* α-cristobalite SiO2(101) with 4.9 single silanols per nm², reaction Zn-O-H* + ZrCl4 → Zn-O-ZrCl3* + HCl (next cycle's ligand exchange; following O-H* + ZnMe2 → O-ZnMe* + CH4 and then O-ZnMe* + H2O → O-Zn(OH)* + CH4; the grafted Zn is bonded to one O and one OH of the surface), 1.63 nm² cell: r2SCAN+rVV10 highest occupied level of the slab (after the step, with any gaseous product gone, relative to vacuum) -8.00 eV, lowest unoccupied level of the slab (after the step, with any gaseous product gone, relative to vacuum) -2.94 eV, change in the cell's outward dipole (after the step, with any gaseous product gone, from the surface before the step) -0.23 e Å